At the DFT (r2SCAN) level, a Si dangling bond (O_3≡Si•) near the nitrided SiO₂/Si(110) interface (6.1 Å into the amorphous SiO2 from interface 1, total charge 0, reaction: Si• + H2 → Si-H + H) (remark: one path at one site in one model; the same calculation in HSE06 missed its lab check) shows a ΔE‡ (forward) of 0.46 eV, a reverse barrier of 0.06 eV and an energy of the final state relative to the initial state of 0.40 eV.